Computed values

crystal & space group & system & functional & mean density of states in a window of roughly ±0.4 eV centred on EF [states/eV per atom] \\
\hline
Pd4Ga3Ge & R3, rhombohedral & - & BEEF-vdW & 0.239 \\
rutile IrO2 & - & substitutional Lu impurity at the Ir site (Lu_Ir), substitution level 1/8 & LDA+U & 0.505 \\
Y2Pt4Ga3Si & P-4m2, tetragonal & substitutional In impurity at the Si site (In_Si), substitution level 1/4 & DFT-r2SCAN & 0.434 \\
ZrTa2Pt2Se10 & P-3m1, trigonal & - & rVV10 & 0.335 \\